DFT results

At the HSE level, ordered Sr₀.₂₅Ca₀.₇₅Hg₂ [Cm, #8] (remark: doubtful: the reference from which the result counts may be unsound) shows an energy of mixing from CaHg2 and SrHg2 in the Imma structure of 6.899 meV/atom.